First-principles data

Compound	Space group	System	Method	Remark	Result
InGaZnO4 (amorphous, quench rate = 3 K/ps)	-	Zn atom (neighbours O at 1.94, 1.96 and 2.07 Å; H at 1.62 Å; nearest metal Zn at 2.67 Å; 1.62 Å from the defect) at interstitial H (charge -1; as H on metal; nearest metals Zn at 1.6 Å, Zn at 1.7 Å, Ga at 2.7 Å, In at 2.9 Å and In at 3.3 Å)	r2SCAN ΔSCF	not checked against measurements; a learned potential made the glass; usually not the lowest form at this charge; without the cell's charged background, about 0.2 eV higher per unit of positive charge	core-electron binding energy shift ΔCEBE of Zn 2p from the Zn mean in the defect-free film 0.14 eV
amorphous In-Zn oxide (In:Zn = 1:3)	-	Zn atom (neighbours O at 1.97, 1.99, 2.00 and 2.05 Å; nearest metal Zn at 2.96 Å; 3.71 Å from the defect) at an O vacancy (charge +2; the missing O was bonded to 3 In and 1 Zn; nearest metals Zn at 1.7 Å, In at 2.6 Å, In at 2.7 Å, In at 2.8 Å and Zn at 3.2 Å)	LAK ΔSCF on r2SCAN geometries	not checked against measurements; a learned potential made the glass; includes a lasting rearrangement of the glass; without the cell's charged background, about 0.2 eV higher per unit of positive charge	core-electron binding energy shift ΔCEBE of Zn 2p from the Zn mean in the defect-free film 0.35 eV
amorphous In-Ga-Zn-O (In:Ga:Zn = 1:1:2)	-	metal with a share of the trapped electrons at an O vacancy holding one H (charge -1; with two electrons trapped on metals)	HSE06 ΔSCF on r2SCAN geometries	not checked against measurements; a learned potential made the glass; without the cell's charged background, about 0.2 eV higher per unit of positive charge; most sites may ionize in a larger cell; some sites include a lasting rearrangement of the glass; most sites are probably less stable than at charge +1	average Zn 2p chemical shift at 6 zinc sites from the mean zinc binding energy in the defect-free film -0.14 eV; minimum Zn 2p core-level shift (CLS) across 6 Zn sites, referenced to the mean Zn binding energy in the defect-free film -0.46 eV; highest Zn 2p core-level shift among 6 Zn sites, relative to the mean Zn 2p binding energy of the defect-free film 0.12 eV
amorphous In-Ga-Zn oxide (In:Ga:Zn = 1:1:4)	-	Zn atom (neighbours O at 1.95, 1.96 and 2.00 Å; H at 1.58 Å; nearest metal Zn at 2.81 Å; 1.58 Å from the defect) at an O vacancy holding one H (charge -1; as H on metal; the missing O was bonded to 4 Zn; nearest metals Zn at 1.5 Å, Zn at 1.7 Å, In at 2.1 Å, Zn at 2.7 Å and Zn at 3.3 Å)	r2SCAN ΔSCF	not checked against measurements; a learned potential made the glass; it may ionize in a larger cell; metals trap two of the electrons, and in HSE06 such forms are almost never as stable as charge +1; without the cell's charged background, about 0.2 eV higher per unit of positive charge	core-electron binding energy shift ΔCEBE of Zn 2p from the Zn mean in the defect-free film -0.12 eV
amorphous Al2O3 on amorphous InGaZn4O7	-	Zn atom (bonded to 4 O at 1.96 to 2.09 Å; 6.6 Å into the amorphous InGaZn4O7 from the interface) in a stack	PBEsol ΔSCF on HSE06 geometries	atoms' shifts narrowly missed their lab check; one small model of the interface	Zn 2p core-electron binding energy shift (ΔCEBE), with the a-InGaZn4O7 interior average set to zero -0.04 eV; initial-state ΔBE(Zn 2p) vs. mean line in the a-InGaZn4O7 interior -0.05 eV; electronic relaxation contribution to the Zn 2p BE shift from the average over interior zinc atoms of the amorphous InGaZn4O7 0.01 eV
amorphous Ga-Zn oxide (Ga:Zn = 1:5)	-	Zn atom (neighbours O at 1.87, 1.94, 2.00 and 2.07 Å; nearest metal Zn at 3.02 Å; 2.45 Å from the defect) at interstitial H (charge +1; as a hydroxyl; nearest metals Zn at 2.3 Å, Zn at 2.4 Å, Zn at 2.5 Å, Zn at 2.7 Å and Zn at 3.0 Å)	HSE06 ΔSCF on r2SCAN geometries	not checked against measurements; a learned potential made the glass; without the cell's charged background, about 0.2 eV higher per unit of positive charge	core-electron binding energy shift ΔCEBE of Zn 2p from the Zn mean in the defect-free film -0.18 eV
amorphous In-Zn mixed oxide with a molar In-to-Zn ratio of 1:2	-	metal atom (of those within 4 Å) whose 1s level changes most at an O vacancy (charge +2)	LAK ΔSCF on r2SCAN geometries	not checked against measurements; a learned potential made the glass; without the cell's charged background, about 0.2 eV higher per unit of positive charge; some sites include a lasting rearrangement of the glass	average Zn 2p chemical shift at 4 zinc sites from the mean zinc binding energy in the defect-free film 0.75 eV; minimum Zn 2p core-level shift (CLS) across 4 Zn sites, referenced to the mean Zn binding energy in the defect-free film 0.54 eV; highest Zn 2p core-level shift among 4 Zn sites, relative to the mean Zn 2p binding energy of the defect-free film 1.09 eV
wurtzite ZnO	P63mc	Y-for-Zn substitution, charge +1, atom: Zn with 4 O at 1.94 to 2.01 Å, 3.2 Å from the defect	r2SCAN ΔSCF	such values missed their lab check, which had only other elements	Zn 2p core-level binding energy shift from the defect-free crystal 0.53 eV; initial-state component of the zinc 2p XPS chemical shift, referenced to the defect-free host 0.57 eV; final-state term of the Zn 2p CLS (referenced to the defect-free bulk) -0.04 eV
amorphous InGaZnO4 with an amorphous HfO2 overlayer	-	Zn atom (bonded to 4 O at 1.92 to 1.98 Å; 6.3 Å into the amorphous InGaZnO4 from the interface) in a stack	PBEsol ΔSCF on HSE06 geometries	atoms' shifts narrowly missed their lab check; one small model of the interface	Zn 2p core-electron binding energy shift (ΔCEBE), with the a-InGaZnO4 interior average set to zero -0.21 eV; initial-state ΔBE(Zn 2p) vs. mean line in the a-InGaZnO4 interior -0.08 eV; electronic relaxation contribution to the Zn 2p BE shift from the average over interior zinc atoms of the amorphous InGaZnO4 -0.13 eV
amorphous In-Zn mixed oxide with a molar In-to-Zn ratio of 1:1	-	Zn atom (neighbours O at 1.97, 1.99, 2.17 and 2.24 Å; H at 1.68 Å; nearest metal Zn at 2.83 Å; 1.68 Å from the defect) at interstitial H (charge -1; as H on metal; nearest metals Zn at 1.7 Å, In at 1.8 Å, Zn at 2.7 Å, Zn at 2.8 Å and Zn at 2.8 Å)	LAK ΔSCF on r2SCAN geometries	not checked against measurements; a learned potential made the glass; usually not the lowest form at this charge; without the cell's charged background, about 0.2 eV higher per unit of positive charge	core-electron binding energy shift ΔCEBE of Zn 2p from the Zn mean in the defect-free film 0.08 eV
amorphous Ga-Zn mixed oxide with a molar Ga-to-Zn ratio of 2:1	-	Zn atom (neighbours O at 2.03, 2.06, 2.08, 2.11 and 2.26 Å; nearest metal Zn at 2.98 Å), pristine, quenched model 2	LAK ΔSCF on r2SCAN geometries	not checked against measurements; a learned potential made the glass	core-electron binding energy shift ΔCEBE of Zn 2p from the Zn mean in the defect-free film -0.10 eV
amorphous In-Ga-Zn-O (In:Ga:Zn = 2:1:1)	-	Zn atom (with a share of the trapped electrons; neighbours O at 1.93, 2.01 and 2.22 Å; nearest metal Ga at 2.37 Å; 4.56 Å from the defect) at an O vacancy holding one H (charge -1; as H on metal; the missing O was bonded to 3 In and 1 Ga; nearest metals In at 1.8 Å, In at 2.4 Å, Ga at 2.6 Å, In at 3.5 Å and In at 3.6 Å)	LAK ΔSCF on r2SCAN geometries	not checked against measurements; a learned potential made the glass; it may ionize in a larger cell; metals trap two of the electrons, and in HSE06 such forms are almost never as stable as charge +1; includes a lasting rearrangement of the glass; without the cell's charged background, about 0.2 eV higher per unit of positive charge	core-electron binding energy shift ΔCEBE of Zn 2p from the Zn mean in the defect-free film -0.28 eV
amorphous In-Ga-Zn-O (In:Ga:Zn = 2:1:2)	-	Zn atom (neighbours O at 1.94, 2.06 and 2.12 Å; H at 1.54 Å; nearest metal Zn at 2.95 Å; 1.54 Å from the defect) at interstitial H (charge -1; as H on metal; nearest metals Zn at 1.5 Å, Zn at 1.9 Å, Zn at 2.3 Å, In at 2.7 Å and Zn at 3.3 Å)	r2SCAN ΔSCF	not checked against measurements; a learned potential made the glass; usually not the lowest form at this charge; includes a lasting rearrangement of the glass; without the cell's charged background, about 0.2 eV higher per unit of positive charge	core-electron binding energy shift ΔCEBE of Zn 2p from the Zn mean in the defect-free film 0.15 eV
amorphous In-Ga-Zn-O (In:Ga:Zn = 2:1:3)	-	Zn atom (neighbours O at 1.91, 1.95, 2.05 and 2.22 Å; nearest metal Ga at 2.90 Å), pristine, quenched model 2	LAK ΔSCF on r2SCAN geometries	not checked against measurements; a learned potential made the glass	core-electron binding energy shift ΔCEBE of Zn 2p from the Zn mean in the defect-free film 0.90 eV
amorphous In-Ga-Zn-O (In:Ga:Zn = 3:1:2)	-	Zn atom (neighbours O at 1.94, 1.96, 2.03, 2.18 and 2.48 Å; nearest metal In at 3.03 Å), pristine, quenched model 4	HSE06 ΔSCF on r2SCAN geometries	not checked against measurements; a learned potential made the glass	core-electron binding energy shift ΔCEBE of Zn 2p from the Zn mean in the defect-free film -0.14 eV
amorphous In3GaZn2O8 with an amorphous Al2O3 overlayer	-	Zn atom (bonded to 3 O at 1.94 to 2.00 Å and 1 In at 2.75 Å; 2.1 Å from the defect's centre; 1.5 Å into the amorphous In3GaZn2O8 from the interface) at an O vacancy with added 2 H (charge +2; 2.0 Å into the amorphous In3GaZn2O8 from the interface) in a stack	r2SCAN ΔSCF on HSE06 geometries	atoms' shifts narrowly missed their lab check; one small model of the interface; includes a wider rearrangement of the stack; the passivant doesn't stay bonded at the defect	core-level shift (CLS) of Zn 2p from its mean binding energy inside the pristine (defect-free) amorphous In3GaZn2O8 0.59 eV